YAuSe2 [R-3m, No. 166] by G0W0 with spin-orbit coupling → theoretical band gap 2.58 eV
SrSnS3 [Pnma, No. 62] by HSE06 hybrid DFT → theoretical band gap 1.60 eV